Calculated properties

HSE06@PBE predicts that Ga₅AlP₄As₂ [Cm, #8] (biaxially strained by -1.5% in the (100) plane) has a calculated E_gap of 1.9 eV.
WC gives RuNbN₂ [Pmm2, #25] a mean density of states in a window of roughly ±0.2 eV centred on EF of 0.498 states/eV per atom and an average band velocity magnitude at EF of 3.485 10⁵ m/s.